First-principles data

Calculations on the Au-Cd-Zn compound Au₂CdZn (P4/mmm, No. 123) (initial space group Cmmm) with GGA-PBEsol (remark: doubtful) yield an average electron speed at the Fermi level of 14.02 10⁵ m/s and a ΔE relative to P4/mmm of 45.76 meV atom⁻¹.
With PET-OMat-S (machine-learned potential), we obtain for palladium nickel germanide (PdNi₃Ge₂) (P3m1, No. 156) a bulk modulus K of 150 GPa.
Calculations on titanium vanadium niobium oxide (TiV₂NbO₈) (P2/m, No. 10) (under an applied pressure of 5 GPa) with MS-B86bl yield a calculated bandgap energy of 0.0 eV.
With r²SCAN, we obtain for Na2TlInBr4 (P-1) an average electron effective mass of 0.38 m₀.
Calculations on L12 TiPd3 (Pm-3m) (-1.2% biaxial strain in the (111) plane) with mBEEF (remark: doubtful: the average over energy may be far from the value at the Fermi level itself, and can even change the other way) yield a density of states within about 0.2 eV of the Fermi energy of 0.376 states/eV per atom and an average electron speed at the Fermi level of 2.610 10⁵ m/s.
Calculations on gallium aluminum antimonide (Ga₅Al₂Sb₇) (I4̄m2, No. 119) (uniaxial strain ε = +2.4% along [001]) with GGA-PBEsol yield a calculated bandgap energy of 0.2 eV.
Calculations on Rb4NaLiB2P4 (Cm) with SevenNet-l3i5 (machine-learned potential) yield a bulk modulus K of 10 GPa.
Calculations on Ru2PtCu4Al3 (P3m1) with r²SCAN yield a density of states within about 0.2 eV of the Fermi energy of 0.689 states/eV per atom.